First-principles data

r²SCAN+rVV10 predicts that TlBa2F7 (P21/c, no. 14) has a formation energy from the elements of -3.42 eV per atom.